First-principles data

Within HSE06, an O vacancy with added 2 F near the interface of SiO2 on Si0.75Ge0.25(001) strained to Si (0.4 Å into the amorphous SiO2 from interface 1) (remark: one site in one model; not checked against measurements) is found to have a binding energy (positive if bound) relative to 2 separate atoms of interstitial F 5.3 Å into the amorphous SiO2 (Fermi level at the VBM of Si0.75Ge0.25) of 4.39 eV, a binding energy (positive if bound) relative to 2 separate atoms of interstitial F 5.3 Å into the amorphous SiO2 (Fermi level at mid-gap of Si0.75Ge0.25) of 3.48 eV and a binding energy (positive if bound) relative to 2 separate atoms of interstitial F 5.3 Å into the amorphous SiO2 (Fermi level at the CBM of Si0.75Ge0.25) of 2.57 eV.